Compound & Symmetry & Case & Functional & Unit-cell parameter a [angstrom] & Lattice constant c [angstrom] & Mean nearest-neighbor distance d$_{NN}$ of the dopant site [angstrom] & Atomic volume change ΔΩ/Ω$_0$ [%] \\
\hline
Ba$_2$Pd$_6$AuB & R-3m, #166 & $\mathrm{Co_{Pd}}$ center, 1 of 24 replaced & r²SCAN & 5.878 & 19.99 & 2.083 & -0.338 \\